DFT results

interstitial H near the interfaces of the Hf<sub>0.5</sub>Zr<sub>0.5</sub>O<sub>2</sub>/SiO<sub>2</sub>/Si(001) structure, depth 6.5 Å in Si at interface 1 (top (001) Si face against SiO<sub>2</sub>), bonded to 2 Si in charge state +1 and to 1 Si in charge state -1
functional: HISS
remark: one site in one model; shallow levels aren't counted; its depth differs with its charge
equilibrium charge state at E<sub>F</sub> = E<sub>VBM</sub> of Si: 1 e
stable charge q with the Fermi energy at the bottom of the Si conduction band: -1 e

low-density amorphous structure of InGaZnO<sub>4</sub> at 5.24 grams per cubic centimetre, Zn atom (neighbours O at 1.95, 1.95, 2.01 and 2.01 Å; nearest metal Zn at 2.96 Å; 4.18 Å from the defect) at interstitial H (charge 0; as H on metal; nearest metals Zn at 1.8 Å, Ga at 3.1 Å, Zn at 3.2 Å, In at 3.2 Å and In at 3.3 Å)
functional: r2SCAN
remark: a learned potential made the glass; the isotropic part lacks core polarization; this form is never the stable one in HSE06
isotropic ⁶⁷Zn hyperfine coupling constant: 2.9 MHz
smallest-magnitude principal value of the ⁶⁷Zn hyperfine tensor: 1.0 MHz
zinc-67 principal hyperfine parameter A of intermediate magnitude: 1.2 MHz
principal ⁶⁷Zn HFCC (largest in magnitude): 6.6 MHz